{"compound": "the reaction Ru(acac)3* → Ru(CH3C(O)CHC(CH2)O)(acac)2* + H* on Ru(0001) precovered with 5.7 CO per nm²", "system": "1.59 nm² cell, acac: acetylacetonate", "method": "rev-vdW-DF2", "remark": "this method missed its lab check on clean surfaces' barriers", "intrinsic activation energy of the surface step, from the adsorbed reactant [eV]": 0.26, "transition-state energy relative to that on the clean surface, both referenced to the gas phase [eV]": 0.27}
{"compound": "reaction Rh(acac)(cod)* → Rh(acac)* + cod* on Rh(111) precovered with 15.9 Zn per nm²", "system": "1.57 nm² cell, acac: acetylacetonate, cod: 1,5-cyclooctadiene", "method": "optB88-vdW//rev-vdW-DF2", "remark": "the same calculation in rev-vdW-DF2 missed its lab check on clean surfaces' barriers; only an estimate, as no saddle converged", "intrinsic activation energy of the surface step, from the adsorbed reactant [eV]": 1.36, "apparent activation energy relative to the gas-phase reactant [eV]": 0.28}
{"compound": "surface reaction Mo(C₆H₆)(CO)₃* → Mo(cyclo[CCHCHCHCHCH])(CO)₃* + H* on Mo(110) with a preadsorbed C₆H₆ coverage of 1.7 per nm²", "system": "A = 1.75 nm²", "method": "r²SCAN+rVV10//rev-vdW-DF2", "remark": "the same calculation in rev-vdW-DF2 missed its lab check on clean surfaces' barriers; the barrier may be too high, as the path starts above the reactants' lowest state", "intrinsic activation energy of the surface step, from the adsorbed reactant [eV]": 2.30, "apparent activation energy relative to the gas-phase reactant [eV]": -3.67}
{"compound": "the reaction CCO* → CO* + C* on Ir(100)", "method": "r²SCAN+rVV10//rev-vdW-DF2", "remark": "the same calculation in rev-vdW-DF2 missed its lab check", "intrinsic activation energy of the surface step, from the adsorbed reactant [eV]": 0.61}